Within r²SCAN on r²SCAN+rVV10 geometries, lanthanum replacing hafnium paired with a vacancy of oxygen at the 180-degree domain wall on (100) in polar orthorhombic (Pca21) HfO2 (with tetragonal displacements continuing across the wall and no slip of the polar layers, defect associate of charge +1 occupying (0.5, 0, 0.5) and (0.25, -0.25, 0.25) in reduced coordinates of the nonpolar parent, 3-fold coordinated oxygen site, 51 Å² of wall per associate) (remark: not checked against measurements; the defect changes its form as the wall passes; uncorrected for its images' field, which can attract the wall) is found to have an abs(ΔE) between the two domains of 0.875 eV.